First-principles data

reduced-density amorphous InGaZnO4 (ρ = 4.75 g cm⁻³), O atom (neighbours Ga at 1.87 Å (which has 5 O), Ga at 1.87 Å (4 O), Ga at 1.96 Å (5 O)), defect-free, melt-quenched sample 7, broadened by 1 eV, energy scale aligned to the experimental peak of ZnO | r2SCAN with a full core hole (remark: such values missed their lab check; a learned potential made the glass) | O K-edge XANES onset energy at σ = 0.25 Mb 533.25 eV | center of mass of the O K-edge XAS spectrum between 528 and 548 eV 538.76 eV | O K-edge XANES peak energy (peak 1 of 2) 535.0 eV | O K-edge NEXAFS peak energy (2nd peak out of 2) 537.5 eV
amorphous Ga-Zn mixed oxide with a molar Ga-to-Zn ratio of 1:2, O atom (of a hydroxyl; neighbours Zn at 2.06 Å (which has 4 O), Zn at 2.21 Å (4 O), Zn at 2.30 Å (5 O); H at 0.973 Å; 0.97 Å from the defect) at interstitial H (charge +1; as a hydroxyl; nearest metals Zn at 2.5 Å, Zn at 2.5 Å, Zn at 2.7 Å, Zn at 2.9 Å and Zn at 3.2 Å), smeared by 1 eV, energy axis anchored to the peak position measured for ZnO | LAK with a full core hole on r2SCAN geometries (remark: such values missed their lab check; a learned potential made the glass; includes a lasting rearrangement of the glass) | O K-edge XANES onset energy at σ = 0.25 Mb 533.17 eV | center of mass of the O K-edge XAS spectrum between 528 and 548 eV 538.59 eV | O K-edge XANES peak energy (peak 1 of 2) 535.4 eV | O K-edge NEXAFS peak energy (2nd peak out of 2) 538.0 eV
amorphous In-Zn mixed oxide with a molar In-to-Zn ratio of 2:1, O atom (neighbours In at 2.09 Å (which has 5 O), In at 2.17 Å (5 O), In at 2.19 Å (6 O), In at 2.35 Å (6 O)), defect-free, melt-quenched sample 7, broadened by 1 eV, energy scale aligned to the experimental peak of ZnO | r2SCAN with half a core hole (remark: such values missed their lab check; a learned potential made the glass) | O K-edge XANES onset energy at σ = 0.25 Mb 531.51 eV | center of mass of the O K-edge XAS spectrum between 528 and 548 eV 538.42 eV | O K-edge XANES peak energy (peak 1 of 2) 533.5 eV | O K-edge NEXAFS peak energy (2nd peak out of 2) 536.1 eV
amorphous In-Ga oxide (In:Ga = 1:2), O atom (neighbours Ga at 1.94 Å (which has 5 O), In at 2.10 Å (6 O), Ga at 2.13 Å (6 O), In at 2.14 Å (5 O)), defect-free, quenched sample 1, rearranged to a lower form, 1 eV broadening, energy scale calibrated to ZnO's measured peak | r2SCAN with half a core hole (remark: such values missed their lab check; a learned potential made the glass) | O K-edge XANES onset energy at σ = 0.25 Mb 531.75 eV | center of mass of the O K-edge XAS spectrum between 528 and 548 eV 539.03 eV | O K-edge XANES peak energy (peak 1 of 2) 533.5 eV | O K-edge NEXAFS peak energy (2nd peak out of 2) 538.9 eV
a-InGaZnO (In:Ga:Zn = 1:4:1), O atom (neighbours Ga at 1.81 Å (which has 4 O), Ga at 1.89 Å (6 O), Zn at 2.05 Å (5 O)), defect-free, melt-quenched sample 8, broadened by 1 eV, energy scale aligned to the experimental peak of ZnO | r2SCAN with half a core hole (remark: such values missed their lab check; a learned potential made the glass) | O K-edge XANES onset energy at σ = 0.25 Mb 532.59 eV | center of mass of the O K-edge XAS spectrum between 528 and 548 eV 539.39 eV | O K-edge XANES peak energy (peak 1 of 3) 534.9 eV | O K-edge NEXAFS peak energy (2nd peak out of 3) 540.8 eV | position of the 3rd of 3 oxygen K-edge X-ray absorption peaks 543.5 eV